{"formula": "ordered Ga0.6Al0.4P0.2Sb0.8", "sg": "R3m", "xc": "r²SCAN", "lattice constant a [Å]": 4.261, "c-axis lattice parameter [Å]": 52.23, "density [g/cm^3]": 4.740, "⟨d_NN⟩ [Å]": 2.569, "minimum distance between any two atoms [Å]": 2.362}
{"formula": "Cr2RuV3", "sg": "P4/mmm", "xc": "HISS", "calculated VBM–CBM gap [eV]": 0.0}
{"formula": "HfZr2C3", "sg": "I4/mmm", "case": "O substituting for C (next to 4 Hf and 2 Zr), 1 in 15", "xc": "r²SCAN", "near-Fermi-level density of states (DOS, window half-width ≈ 0.4 eV) [states/eV per atom]": 0.150}
{"formula": "Ca2GeS4 (001)", "sg": "Fddd", "case": "11.3 Å film", "xc": "r²SCAN", "electron affinity (EA) [eV]": 3.8}
{"formula": "Al5As3NSb", "sg": "Cm", "case": "silicon at the arsenic position (SiAs) (site 1 of 3), 1 in 18", "xc": "MACE-MPA-0 (machine-learned potential)", "substitution energy E_sub [eV]": 1.7}
{"formula": "Y5Ru2Au", "sg": "Fmmm", "case": "Ni substituting for Au, 1 in 4", "xc": "optB86b-vdW", "near-Fermi-level density of states (DOS, window half-width ≈ 0.4 eV) [states/eV per atom]": 0.822}
{"formula": "Ta5W4Zn", "sg": "P4/mmm", "case": "(101) surface, 12.7 Å film", "xc": "SevenNet-l3i5 (machine-learned potential)", "surface energy σ [J/m²]": 3.3}
{"formula": "InGaSTe", "sg": "P-3m1", "case": "sheet, 1 layer", "xc": "HSE06+D3", "calculated lowest direct band-gap energy E_dir [eV]": 0.805}
{"formula": "CuMnSe3Sr (110)", "sg": "Cmcm", "case": "11.2 Å film", "xc": "r²SCAN", "near-Fermi-level density of states (DOS, window half-width ≈ 0.2 eV) [states/eV per atom]": 0.360, "spin polarization near the Fermi level [%]": 94.67, "largest single-site spin moment (m_max) [Bohr magnetons]": 4.320}
{"formula": "BaPd6Sb4", "sg": "P-6m2", "case": "neutral Sb vacancy (6-fold site), 33-atom cell", "xc": "r²SCAN", "near-Fermi-level density of states (DOS, window half-width ≈ 0.4 eV) [states/eV per atom]": 0.468}
{"formula": "MnAl", "sg": "I41/amd", "case": "(101) surface, 13.2 Å film", "xc": "GGA-PBEsol", "⟨d_NN⟩ [Å]": 2.549, "geometric slab thickness excluding atomic radii [Å]": 12.21, "minimum distance between any two atoms [Å]": 2.530}
{"formula": "As2Co2Ni3 (110)", "sg": "Ibam", "case": "10.0 Å film", "xc": "HSE", "near-Fermi-level density of states (DOS, window half-width ≈ 0.2 eV) [states/eV per atom]": 0.433}
{"formula": "Co4NbRu", "sg": "F-43m", "case": "tantalum at the niobium position (TaNb), 1 in 4", "xc": "HISS", "near-Fermi-level density of states (DOS, window half-width ≈ 0.4 eV) [states/eV per atom]": 0.409, "spin polarization near the Fermi level [%]": -31.08, "total magnetic moment per cell [Bohr magnetons]": 34.85, "largest single-site spin moment (m_max) [Bohr magnetons]": 2.148}
{"formula": "Cs2H6Si", "sg": "P-3m1", "case": "neutral silicon vacancy (VSi), 54-atom cell, from the pure elements", "xc": "SevenNet-l3i5+D3(BJ) (machine-learned potential)", "defect formation energy [eV]": 2.1}
{"formula": "Mn3Ru3V2", "sg": "R3m", "case": "neutral ruthenium vacancy (Vac(Ru)) (site 2 of 3), 32-atom cell", "xc": "MS-PBEl", "remark": "doubtful", "near-Fermi-level density of states (DOS, window half-width ≈ 0.4 eV) [states/eV per atom]": 0.976, "spin polarization near the Fermi level [%]": 6.61, "total magnetic moment per cell [Bohr magnetons]": 38.31, "largest single-site spin moment (m_max) [Bohr magnetons]": 3.661}
{"formula": "CsFe2P2", "sg": "I4/mmm", "xc": "GGA-PBEsol", "near-Fermi-level density of states (DOS, window half-width ≈ 0.4 eV) [states/eV per atom]": 0.885}
{"formula": "NaCl-type HRu (001)", "case": "11.9 Å film", "xc": "vdW-DF3-opt2", "near-Fermi-level density of states (DOS, window half-width ≈ 0.2 eV) [states/eV per atom]": 0.645}
{"formula": "Au3Cu2Zr3", "sg": "P-62m", "xc": "SevenNet-l3i5 (machine-learned potential)", "remark": "doubtful: it relaxed to a cell whose proportions differ from the given one's by over 8%", "bulk modulus [GPa]": 119}
{"formula": "half-Heusler HfIrSb", "sg": "F-43m", "case": "niobium at the hafnium position (NbHf), 1 in 16", "xc": "GGA-PBEsol", "substitution energy E_sub [eV]": 2.1}
{"formula": "4Hb-Se2Ta", "sg": "P63/mmc", "case": "lithium at the tantalum position (LiTa) (site 1 of 2), 1 in 12", "xc": "SCAN+rVV10", "near-Fermi-level density of states (DOS, window half-width ≈ 0.4 eV) [states/eV per atom]": 0.524}
{"formula": "NaSe8Ti5", "sg": "C2/m", "case": "neutral selenium interstitial (Se(i)), 28-atom cell, from the pure elements", "xc": "HSE", "remark": "doubtful: it includes the strain energy of another functional's geometry", "defect formation energy [eV]": 1.1}
{"formula": "Pd3Se4", "sg": "R-3m", "case": "Te substituting for Se (site 1 of 2), 1 in 16", "xc": "r²SCAN", "near-Fermi-level density of states (DOS, window half-width ≈ 0.4 eV) [states/eV per atom]": 0.382}
{"formula": "P2S6Th", "sg": "P42/m", "case": "neutral interstitial oxygen atom (O(i)), 36-atom cell", "xc": "r²SCAN+D3(BJ)-ATM", "calculated largest gap near E_F [eV]": 2.903, "calculated occupied-unoccupied gap [eV]": 2.903}
{"formula": "Fr2Na3Br5", "sg": "C2/m", "case": "(010) surface, 4.7 Å film", "xc": "HSE", "surface energy σ [J/m²]": 0.1}
{"formula": "ordered Ga0.5Al0.5P0.125As0.875", "sg": "R3", "case": "indium at the aluminum position (InAl) (site 2 of 2), 1 in 8", "xc": "GW (G₀W₀@HSE06)", "calculated largest gap near E_F [eV]": 0.411, "calculated occupied-unoccupied gap [eV]": 0.411}
{"formula": "zinc-blende PoZn (110)", "case": "20.0 Å film", "xc": "r²SCAN+D3(BJ)-ATM+SOC", "remark": "doubtful: it includes the strain energy of another functional's geometry", "surface energy σ [J/m²]": 0.3}
{"formula": "Ge6InTe8", "sg": "R-3", "xc": "rev-vdW-DF2", "near-Fermi-level density of states (DOS, window half-width ≈ 0.4 eV) [states/eV per atom]": 0.346}
{"formula": "BKS2 (11-20)", "sg": "R-3c", "case": "7.8 Å film", "xc": "r²SCAN", "surface energy σ [J/m²]": 0.3}
{"formula": "ordered Hf0.5Ti0.5Se1.5Te0.5", "sg": "Pm", "case": "2D form, 2 layers", "xc": "rVV10", "near-Fermi-level density of states (DOS, window half-width ≈ 0.2 eV) [states/eV per atom]": 0.272}
{"formula": "SiGeBi2Te6", "sg": "P31m", "xc": "HSE06+D3(BJ)", "electron effective mass m* [m_0]": 0.16}
{"formula": "PdSnTe4", "sg": "P2/m", "case": "neutral tin antisite on the tellurium site (SnTe) (7-fold site), 24-atom cell", "xc": "r²SCAN", "near-Fermi-level density of states (DOS, window half-width ≈ 0.4 eV) [states/eV per atom]": 0.438}
{"formula": "ordered MoSnSe2.5S1.5", "sg": "Pm", "xc": "r²SCAN+rVV10", "ΔE_f [eV per atom]": -0.4}